Q: What does DFT-HSE06 give for Ta5Nb3Pt4 in I4mm?
A: The DOS within ~0.4 eV of E_F is 0.613 states/eV per atom, the Voigt–Reuss–Hill shear modulus is 74.38 GPa, the Hill-averaged Young's modulus is 201.0 GPa, the highest Γ-point phonon frequency of the simulation cell is 243.1 1/cm, the formation energy referenced to the P4/nmm phases of Nb2Pt and Ta2Pt is -21.24 meV/atom and the polycrystalline Poisson's ratio ν (Hill average) is 0.351.

Q: What does DFT (LDA) give for monoclinic Ta5NbC3 in Cm?
A: The DOS within ~0.4 eV of E_F is 0.412 states/eV per atom.

Task: estimate the DFT-r2SCAN result for tetragonal FeNiPd2P2 in P-4m2.
Answer: DOS within ~0.4 eV of E_F 0.290 states/eV per atom and highest Γ-point phonon frequency of the simulation cell 445.1 1/cm

Q: What does HSE06+D3(BJ) give for monoclinic HgSbP in Cm?
A: The DOS within ~0.4 eV of E_F is 0.112 states/eV per atom.

Q: What does MS2 give for tetragonal AgAl in P4/nmm?
A: The DOS within ~0.4 eV of E_F is 0.238 states/eV per atom.

Task: estimate the DFT-r2SCAN result for orthorhombic HfZr2Rh6Ga3 in Immm.
Answer: DOS within ~0.4 eV of E_F 0.290 states/eV per atom

Task: estimate the rVV10 result for Hf2SnPtSe8 in P2/m (-1.2% uniaxial strain along [100]).
Answer: DOS within ~0.4 eV of E_F 0.283 states/eV per atom, energy relative to the unstrained structure 0.792 meV/atom and stress along the uniaxial loading direction (positive for tension) -0.806 GPa

Q: What does r2SCAN+SOC give for orthorhombic CaZn2SiGe in Cmcm?
A: The DOS within ~0.4 eV of E_F is 0.211 states/eV per atom.